Simulation summary

Task: estimate the PBEsol result for SrTiO₃ (perovskite, 4 f.u. cell, 1 Hf in place of Ti) ((001) film coherently strained to SrMoO₃, space group P1, pseudocubic axes with a ≤ b) (remark: the same calculation in PBEsol on the r2SCAN+rVV10 structure missed its lab check; for one orientation of the dopants).
Answer: a-axis high-frequency permittivity ε∞ 5.48, ion-clamped dielectric constant along b 5.49 and high-frequency dielectric constant along c 5.43

Task: estimate the r2SCAN+rVV10 result for Mo(C6H6)2 adsorbed on amorphous Si2N2O with 1.7 NH2, 3.4 OH and 3.4 NH per nm² (coverage 0.85 per nm², intact) (remark: one small patch, and a learned potential made the glass; the surface is metastable, as it has a lower form).
Answer: shortest non-bonded adsorbate Mo to surface H distance 3.12 Å and largest change in Mo-C bond length on adsorption 0.029 Å

Q: What does ωB97M-V//ωB97X-D3(BJ) give for the electron-impact fragmentation of OsI₄ gas into the cation OsI₃⁺ and the atomic anion I⁻ (remark: not checked against measurements)?
A: The thermochemical threshold Eth(0 K) is 7.17 eV.

Task: estimate the DD-PBE0 on HSE06 geometries result for Cl on C's site next to a vacancy of Si in 4H-SiC [P63mc] (4H polytype, charge +1, spin 1, on the hexagonal site of Si and the quasi-cubic site of C, about Cs symmetry, nucleus: Si with 4 C at 1.83 to 1.91 Å, 3.18 Å from the atom with the most spin, mean of 2 alike) (remark: the isotropic part lacks core polarization).
Answer: isotropic HFCC of ²⁹Si 9.31 MHz and ²⁹Si anisotropic hyperfine parameter b (with A∥ = a + 2b) -0.24 MHz

Q: What does HSE06 give for fluorine substituting for oxygen in amorphous InGaZnO₄ with a low density of 5.24 g/cm³ (O site with Ga–O = 1.82 Å and In–O = 2.15, 2.19 Å before defect formation) (remark: a learned potential made the glass; not checked against measurements; one site in one model; includes a lasting rearrangement of the glass)?
A: The charge-state transition level (+1/-1) under the CBM is -0.61 eV.

Q: What does r2SCAN-D4//ωB97X-D3(BJ) give for gaseous BH3(OH2) (name: aquatrihydridoboron) (remark: not checked against measurements)?
A: The vertical ionisation energy (VIE) is 10.80 eV and the adiabatic IP is 9.25 eV.

Q: What does transition-state theory on rev-vdW-DF2//r2SCAN+rVV10 give for the reaction [C4H9O3P]H* + MoCl5 → [C4H9O3P]MoCl4* + HCl at a full inhibitor layer of butylphosphonic acid (bound by BuPO3H2 + OH* → PC4H10O3* + H2O; 3.4 per nm²) on amorphous SiO₂ film surface with an areal OH density of 4.1/nm² (1.45 nm² surface unit cell, gas-phase pressure of 10 Pa) (remark: not checked against measurements; a chelated product may be lower; an unconfirmed saddle; one patch of a glass that a learned potential made; the slab has a lower form; with estimated vibrations)?
A: The base-10 logarithm of the reverse rate coefficient in s⁻¹ at 400 °C is 8.0.

Task: estimate the r2SCAN+rVV10 on rescaled rev-vdW-DF2 geometries result for Ga in place of one Ni atom in the top plane of the ferromagnetic Ni(111) surface (remark: the same calculation in rev-vdW-DF2 missed its lab check on pure metals).
Answer: formation energy of substitutional Ga on the Ni site relative to GaH₃(g) − 3/2 H₂(g) and ferromagnetic Ni(s) -3.04 eV and energy of the impurity at this site relative to the same kind of site 4.0 Å deep (negative means more stable here) -0.53 eV